Simulation summary

formula; symmetry; system; method; result
La6CoIn2; I4/mmm; -; r²SCAN; "density 6.50 g/cm^3; formation energy with respect to competing phases 13 meV atom⁻¹; cohesive energy of the solid 4.03 eV/atom; DOS at EF 0.92 per eV per atom"
BaY2Te4; Pnma; -; r²SCAN; "density 5.44 g/cm^3; formation energy with respect to competing phases -33 meV atom⁻¹; cohesive energy of the solid 4.62 eV/atom"
Ti2MnNiSi2; P2_1/m; -; r²SCAN+rVV10; "density 5.48 g/cm^3; formation energy with respect to competing phases 10 meV atom⁻¹; cohesive energy of the solid 5.41 eV/atom; DOS at EF 0.41 per eV per atom"
Sc3MoO6; Ia-3; -; r²SCAN+U; "density 4.52 g/cm^3; formation energy with respect to competing phases -12 meV atom⁻¹"
Sr4Sb2O9; P2_1/c; -; r²SCAN; "density 5.64 g/cm^3; cohesive energy of the solid 5.03 eV/atom"
CoSiTe4; P2_1; -; r²SCAN+rVV10; "density 6.73 g/cm^3; formation energy with respect to competing phases 81 meV atom⁻¹; cohesive energy of the solid 3.39 eV/atom; DOS at EF 0.45 per eV per atom"
Fe5Co6Si4; P-4m2; -; r²SCAN; "density 7.31 g/cm^3; formation energy with respect to competing phases 53 meV atom⁻¹; cohesive energy of the solid 5.03 eV/atom; DOS at EF 0.21 per eV per atom"
NiRh2Sb3; P6_3/mcm; -; r²SCAN+rVV10; "density 9.47 g/cm^3; formation energy with respect to competing phases 40 meV atom⁻¹; cohesive energy of the solid 4.56 eV/atom; DOS at EF 0.47 per eV per atom"
ScHgAl; F-43m; -; SCAN; density 6.99 g/cm^3
CoAlSi; F-43m; -; r²SCAN; "density 4.67 g/cm^3; formation energy with respect to competing phases 106 meV atom⁻¹; cohesive energy of the solid 4.65 eV/atom; DOS at EF 0.62 per eV per atom"
Ge2IrO6; P-42_1m; -; r²SCAN; "density 8.17 g/cm^3; formation energy with respect to competing phases 23 meV atom⁻¹; cohesive energy of the solid 5.05 eV/atom"
Ni2InAlO5; P-6m2; -; r²SCAN+U; "density 5.98 g/cm^3; formation energy with respect to competing phases 227 meV atom⁻¹"
BaTaAg; Pmma; -; r²SCAN; "density 7.85 g/cm^3; formation energy with respect to competing phases 96 meV atom⁻¹; cohesive energy of the solid 4.37 eV/atom; DOS at EF 0.94 per eV per atom"
ZnInGaS4; I-4; -; r²SCAN+rVV10; "density 4.08 g/cm^3; formation energy with respect to competing phases 18 meV atom⁻¹; cohesive energy of the solid 3.64 eV/atom"
WFeSi; Cmcm; -; r²SCAN; "density 12.06 g/cm^3; cohesive energy of the solid 6.03 eV/atom; DOS at EF 0.437 per eV per atom"
Sn2VO3(BO3); P-1; -; r²SCAN+rVV10; "density 5.41 g/cm^3; formation energy with respect to competing phases 29 meV atom⁻¹; cohesive energy of the solid 5.72 eV/atom"
AgTaSb2Te6; P-1; -; r²SCAN+rVV10; "density 7.37 g/cm^3; formation energy with respect to competing phases 48 meV atom⁻¹; cohesive energy of the solid 3.37 eV/atom; DOS at EF 0.31 per eV per atom"
IrO3; P4_2/mnm; -; r²SCAN+rVV10; "density 8.75 g/cm^3; cohesive energy of the solid 4.66 eV/atom; DOS at EF 0.419 per eV per atom"
Mg2NiSn; P6_3/mmc; -; r²SCAN; "density 5.17 g/cm^3; formation energy with respect to competing phases 31 meV atom⁻¹; cohesive energy of the solid 3.05 eV/atom; DOS at EF 0.28 per eV per atom"
LaYCrO6; P1; -; r²SCAN; "density 5.06 g/cm^3; formation energy with respect to competing phases 17 meV atom⁻¹; cohesive energy of the solid 6.18 eV/atom"
LaGeSe3; P2_1/c; spin-restricted; r²SCAN+rVV10; "density 5.61 g/cm^3; cohesive energy of the solid 4.62 eV/atom"
BaFeO2; P3_121; -; r²SCAN+U; "density 5.48 g/cm^3; formation energy with respect to competing phases 48 meV atom⁻¹"
NiSnSb2S6; P2_1/c; -; r²SCAN+rVV10; "density 4.73 g/cm^3; formation energy with respect to competing phases 13 meV atom⁻¹; cohesive energy of the solid 3.65 eV/atom"
BaCaPtAs2; C2/m; -; r²SCAN; "density 6.75 g/cm^3; formation energy with respect to competing phases 29 meV atom⁻¹; cohesive energy of the solid 4.29 eV/atom"
FeF4; I41/amd; -; r²SCAN; "density 3.17 g/cm^3; formation energy with respect to competing phases 106 meV atom⁻¹; cohesive energy of the solid 3.72 eV/atom"
LaVO4; Cmcm; -; r²SCAN; "density 4.68 g/cm^3; cohesive energy of the solid 6.58 eV/atom"
MoPNSe3; C2/m; -; r²SCAN+rVV10; "density 5.31 g/cm^3; formation energy with respect to competing phases 64 meV atom⁻¹; cohesive energy of the solid 4.19 eV/atom"
NaMn2O3; P-31m; -; r²SCAN+U; "density 4.30 g/cm^3; formation energy with respect to competing phases 113 meV atom⁻¹"
Al3NbO6; C2/m; -; r²SCAN; "density 4.43 g/cm^3; formation energy with respect to competing phases 64 meV atom⁻¹; cohesive energy of the solid 6.49 eV/atom"
FeP2TeO8; P-1; -; r²SCAN+U; "density 3.66 g/cm^3; formation energy with respect to competing phases 46 meV atom⁻¹"
V4Mo3O19; P2_1/m; -; r²SCAN+rVV10; "density 4.08 g/cm^3; formation energy with respect to competing phases 31 meV atom⁻¹; cohesive energy of the solid 5.82 eV/atom"
Au2SnO4; I-4m2; -; r²SCAN+rVV10; "density 8.24 g/cm^3; formation energy with respect to competing phases 261 meV atom⁻¹; cohesive energy of the solid 3.87 eV/atom"